Formula; Space group; Method; Remark; Result; observed
Zr₈MnRu₃O₂; R-3m, no. 166; DFT-r2SCAN; -; "largest atomic moment 3.21 μB; magnetisation 0.00 T; size of the spin polarisation at Fermi level 0.00 %; lead of parallel spins over the best other order -51 meV per magnetic atom"; -
La₂CuMnPO₂Te; P4/nmm, no. 129; DFT-r2SCAN; -; "largest atomic moment 3.77 μB; magnetisation 0.00 T; lead of parallel spins over the best other order -530 meV per magnetic atom"; -
Cr₂Ge; C2/m, no. 12; DFT-r2SCAN; -; "largest atomic moment 3.25 μB; magnetisation 0.02 T; size of the spin polarisation at Fermi level 45 %"; -
Cu9Mg8Fe3Sb4O27; P-62m; r2SCAN+U; the magnetic order is undecided; "largest atomic moment 3.75 μB; magnetisation 0.10 T; lead of parallel spins over the best other order -306 meV per magnetic atom"; -
Fe2O3; Cmc21; r2SCAN+U; -; "largest atomic moment 3.63 μB; magnetisation 0.00 T; lead of parallel spins over the best other order -334 meV per magnetic atom"; "Fe2O3 (α, corundum, R-3c): ordered moment 5 μB (for Fe, approximate, neutron diffraction); Fe2O3 (γ, Fd-3m): saturation magnetisation 0.5 T (powder, single-domain recording particles)"
cobalt distannide; I4/mcm, no. 140; DFT-r2SCAN; -; "largest atomic moment 0.59 μB; magnetisation 0.00 T; size of the spin polarisation at Fermi level 0.00 %; lead of parallel spins over the best other order -18.3 meV per magnetic atom"; -
Fe5Be6Zn2; R-3m; DFT-PBEsol; the magnetic order is undecided; "largest atomic moment 1.92 μB; magnetisation 0.79 T; size of the spin polarisation at Fermi level 1 %; lead of parallel spins over the best other order 1 meV per magnetic atom"; -
La₃MnN₅; I4/mcm, no. 140; DFT-r2SCAN; -; "largest atomic moment 0.83 μB; magnetisation 0.09 T; size of the spin polarisation at Fermi level 100 %; lead of parallel spins over the best other order 25 meV per magnetic atom"; -
CoPd5; P4/mmm; DFT-r2SCAN; -; "largest atomic moment 2.29 μB; magnetisation 0.49 T; size of the spin polarisation at Fermi level 66 %; lead of parallel spins over the best other order 17 meV per magnetic atom"; -
ZnMn2SiS5; Cmm2; DFT-r2SCAN; -; "largest atomic moment 4.13 μB; magnetisation 0.00 T; lead of parallel spins over the best other order -114 meV per magnetic atom"; -
CoAu₂Mo₂Te₅; P-1, no. 2; r2SCAN+rVV10; the magnetic order is undecided; "largest atomic moment 1.26 μB; magnetisation 0.05 T; size of the spin polarisation at Fermi level 55 %; lead of parallel spins over the best other order 4 meV per magnetic atom"; -
ZnRu₂O₅; P6₃/mmc, no. 194; DFT-r2SCAN; -; "largest atomic moment 1.04 μB; magnetisation 0.00 T; size of the spin polarisation at Fermi level 0.00 %; lead of parallel spins over the best other order -6 meV per magnetic atom"; -